First-principles data

* cubic PbTe(100) on a tetragonal Rb₂CaH₄(001) substrate, coincidence cell 2: r2SCAN+rVV10 work of separation W_sep 0.296 J/m2, minimum atom–atom distance between film and substrate 2.16 Å, interface dipole 1.47 eV
* TaY on amorphous HfO2: r2SCAN with HSE06 band edges (remark: a learned potential made the glass; doubtful) Φ_Bp 4.56 eV
* I4/mcm CoSn2(101) on R-3 Ba2BiSbO6(10-14): r2SCAN+rVV10 (remark: this method failed a lab check: work of separation) work of separation W_sep 0.833 J/m2
* Pnnm Pd2B(110) on P42/mnm SnO2(110), fit 2: r2SCAN+rVV10 with HSE06 band edges (remark: this method failed a lab check: a barrier's change between two metals on one substrate) Φ_Bn 0.0813 eV, Φ_Bp 2.77 eV
* Br₃La₁₃P₁₂ (I4/m): r2SCAN+rVV10 mass density 4.76 g/cc, cohesive energy E_c 5.39 eV/atom
* rutile CoF₂(100) covered by cubic LiCl(100): r2SCAN+rVV10 with HSE06 band edges valence band discontinuity ΔE_v (positive if higher in the film) 0.0368 eV, conduction band discontinuity ΔE_c (positive if higher in the film) 2.96 eV
* cubic GaN(110) on a pyrite-type RuTe₂(110) substrate, coincidence cell 2: r2SCAN+rVV10 work of separation W_sep 0.838 J/m2, minimum atom–atom distance between film and substrate 2.11 Å, interface dipole 0.0733 eV
* Fm-3m NaF(100) on P-421m AgYTe2(001): r2SCAN+rVV10 with HSE06 band edges valence band discontinuity ΔE_v (positive if higher in the film) -5.26 eV, conduction band discontinuity ΔE_c (positive if higher in the film) 2.14 eV
* orthorhombic Te₂SO₇(010) covered by SiC(110) [F-43m]: r2SCAN+rVV10 with HSE06 band edges valence band discontinuity ΔE_v (positive if higher in the film) 2.35 eV, conduction band discontinuity ΔE_c (positive if higher in the film) -0.252 eV
* body-centered tetragonal In(101)/cubic CaS(100) stack: r2SCAN+rVV10 with HSE06 band edges (remark: this method failed a lab check: a barrier's change between two metals on one substrate) Φ_Bn 1.09 eV, Φ_Bp 2.30 eV
* TiO₂(100) [P4₂/mnm] on a tetragonal SnO₂(110) substrate, coincidence cell 2: r2SCAN+rVV10 work of separation W_sep 1.41 J/m2, minimum atom–atom distance between film and substrate 1.77 Å, interface dipole -0.00497 eV
* hexagonal CdS(10-10) covered by monoclinic AlNbO₄(001): r2SCAN+rVV10 with HSE06 band edges valence band discontinuity ΔE_v (positive if higher in the film) -2.35 eV, conduction band discontinuity ΔE_c (positive if higher in the film) 0.570 eV
* tetragonal TaO₂(100) on a chalcopyrite CuAlTe₂(110) substrate: r2SCAN+rVV10 (remark: this method failed a lab check: work of separation) work of separation W_sep 0.871 J/m2
* Fm-3m SrF2(110) on P-1 HfZrO4(101) [baddeleyite (-101)]: r2SCAN+rVV10 with HSE06 band edges valence band discontinuity ΔE_v (positive if higher in the film) -3.12 eV, conduction band discontinuity ΔE_c (positive if higher in the film) 0.585 eV
* fcc Ag(100) on a rhombohedral CuAlO₂(01-12) substrate: r2SCAN+rVV10 minimum atom–atom distance between film and substrate 2.64 Å, interface dipole 0.522 eV
* DyScRu4Si2C2 (Amm2): PBEsol volume per atom 14.3 Å³ per atom